Computed values

At the r2SCAN+rVV10//rev-vdW-DF2 level, the reaction CHC* → CH* + C* on Ru(0001) (remark: not checked against measurements) shows a reaction energy relative to isolated adsorbed species, without coadsorbate interactions of -0.41 eV.
At the rev-vdW-DF2 level, CCHCHCHCCC* → CCCHCHCCC* + H* on Mo(110) (remark: not checked against measurements) shows a reaction energy relative to isolated adsorbed species, without coadsorbate interactions of -0.52 eV.